crystal; system; theory; remark; result
Ru(0001), with a full layer of H in fcc hollows; N atom (bonded to H, and to 3 Ru of the surface) of intact adsorbed NH, coverage 0.99 per nm²; RPBE ΔSCF on r²SCAN+rVV10 geometries; "at best metastable, as a reacted form is lower; a bond of the surface opens"; core-level N 1s binding energy (from the Fermi level, calibrated to one measured line) 397.53 eV
low-density a-InGaZnO₄ (ρ = 5.53 g/cm³); "Ga atom (bonded to 4 O; 3.94 Å from the defect) at an O vacancy holding one H (charge +1; as H on metal; the missing O was bonded to 1 Ga and 3 Zn; nearest metals Ga at 1.9 Å, Zn at 2.1 Å, Zn at 2.7 Å, Zn at 3.3 Å and Zn at 3.4 Å)"; LAK on r²SCAN geometries; "such values missed their lab check; a learned potential made the glass"; quadrupole coupling C_Q of ⁷¹Ga 17.6 MHz
borophosphosilicate glass with a 3:2:14 molar ratio of boron to phosphorus to silicon (model composition Si₂₈B₆P₄O₇₅); reaction P-O + H2O → P-OH + H-O of one molecule with one P-O bond, one typical scissile bond of 1.56 Å, first coordination shell of the attacked P: 4 O, of the leaving O: 1 P and 1 Si subtending 151°; r²SCAN+rVV10; "barely checked against measurements; the glass is a bond-switching model; other bonds change too; probably about 0.2 eV too low, to judge by coupled cluster on molecules; the highest of 2 saddles; the H passes by way of another atom; a higher saddle may lie on the way"; transition-state energy (relative to the free gas and the empty glass) 1.19 eV
dissociation of adsorbed Al(CH₃)Cl into adsorbed Al(CH₃) and Cl on the Al/Co-terminated CoAl(110) surface; -; rev-vdW-DF2; this method puts whole depositions too far uphill; reaction energy (each species adsorbed separately) -0.30 eV
the gas-phase reaction Hf(MeCp)2Me(OMe) → Hf(MeCp)2Me + OMe; -; a collision-limit estimate on ωB97M(2)//PBE0-D3(BJ); not checked against measurements; "log10 of an upper bound on the high-pressure rate constant in s⁻¹ (200 °C) -30.3; log10 of an upper bound on the high-pressure rate constant in s⁻¹ (300 °C) -21.7; log10 of an upper bound on the high-pressure rate constant in s⁻¹ (400 °C) -15.6"
h-BN-like GaN with 8.33% Lu substitution on the cation sublattice, layers constrained to be planar; on a wurtzite-phase (0001) template at +3% epitaxial strain, single quasirandom Ga₄₄Lu₄N₄₈ supercell; PBEsol; not checked against measurements; energy relative to the wurtzite film 354.2 meV per formula unit
LiF(100); reaction Li* + F* + SiH4(g) → LiH* + SiH3F(g) at a top Li atom (originally bonded to 5 F), 1.18 nm² cell; ωB97M-V//r²SCAN+rVV10; not checked against measurements; reaction energy of the ligand's uptake 1.42 eV
Ge(100)-(2×1), with one OH and one H on each dimer, and every OH on the same side of the row; "band of the Hf-Cl stretch of Cl bonded to Hf (the higher in wavenumber of 2 such; one mode per cell) at the reacting site after the step O-H* + HfCl4 → O-HfCl3* + HCl, 1.3 nm² cell"; r²SCAN+rVV10; the product may have lower forms; "mean length of the stretching bonds 2.329 Å; Cartesian force constant between the bond's two atoms (along the bond) 14.6 eV/Å²; share of the named motion in the band 78 %"
the gas-phase ligand exchange BCl3 + Al(C2H5)3 → BCl2CH2CH3 + Al(C2H5)2Cl; -; PW6B95-D3(BJ)//ωB97X-D3(BJ); not checked against measurements; reaction enthalpy at 298 K -125.5 kJ/mol
aqueous conversion of [NbOF(OH)3(H2O)]⁻ (distorted octahedral, singlet) to [NbO2F(OH)]⁻ (tetrahedral, singlet); liquid water as the balancing species; r²SCAN-D4/SMD//B3LYP-D4 with no outer waters; not checked against measurements; standard Gibbs energy change at 25 °C 22.8 kJ/mol
aqueous cleavage of the Si-O bond of SiF2-O in the ring SiF2O(SiH2O)3 (a cluster model of SiO2) by acid hydrolysis with H3O⁺; plus 3 explicit H2O, etchant conc. 1 M, proceeding associatively; ωB97M-V/SMD//B3LYP-D4; "this method missed its lab check; probably too high, as the hydronium must stay beside the bond"; "Gibbs energy of the reactant complex relative to the separated reactants (25 °C) 40.1 kJ/mol; Gibbs energy of the first transition state relative to the separated reactants (Si-O forms, 25 °C) 75.8 kJ/mol; Gibbs energy of the first intermediate relative to the separated reactants (adduct, 25 °C) 67.6 kJ/mol; Gibbs energy of the second transition state relative to the separated reactants (H transfer, 25 °C) 80.1 kJ/mol; Gibbs energy of the second intermediate relative to the separated reactants (adduct, 25 °C) 70.2 kJ/mol; Gibbs energy of the third transition state relative to the separated reactants (H transfer, 25 °C) 80.3 kJ/mol"
the reaction SiHCH3* → SiCH3* + H* on Si-terminated NbSi2(10-12); -; RPBE//rev-vdW-DF2; -; activation barrier from the adsorbed reactant 0.03 eV